1. TiSiO4 (space group P2, No. 3), N-on-O substitution (site 2 of 6), 1 in 24: DFT-PBEsol net spin moment of the cell 1 μB, largest spin moment on one atom 0.548 μB
2. Ga2ScN3 (space group P6_3mc, No. 186), neutral F in an interstitial position, 48-atom cell: DFT (LDA) computed widest gap near the Fermi level 2.063 eV, computed gap between filled and empty levels 0.000 eV
3. Bi8O8TeSe3 (space group C2/m, No. 12): SevenNet-l3i5 (machine-learned potential) shear modulus (Hill average) 25.63 GPa, Young's modulus (Hill average) 69.05 GPa, highest zone-centre vibration of the computed cell 458.7 cm⁻¹, energy of mixing from Bi2O2Se and Bi2O2Te in the I4/mmm structure 0.977 meV/atom, Poisson's ratio (Hill average) 0.347, longitudinal speed of sound in a polycrystal 3.445 km/s
4. YTaW4 (space group F-43m, No. 216): MACE-MPA-0 (machine-learned potential) longitudinal speed of sound in a polycrystal 4.620 km/s, transverse speed of sound in a polycrystal 2.192 km/s, elastic Debye temperature 276.6 K
5. ZnIn2S4 (space group I41/amd), neutral Zn-on-In antisite, 28-atom cell, from the pure elements: DFT-PBEsol formation energy 1.29 eV
6. Ge2N2O (space group Cmc2_1, No. 36), (110)-oriented surface, 19.7 Å film: HSE06@PBE ionization potential 7.55 eV
7. Si6Ge5Sn (space group P3m1, No. 156): r2SCAN+rVV10 computed widest gap near the Fermi level 0.356 eV, computed gap between filled and empty levels 0.356 eV
8. TiSSe, Sb-on-S substitution in a sheet, 1 in 12: DFT-PBE (remark: doubtful) work function 5.33 eV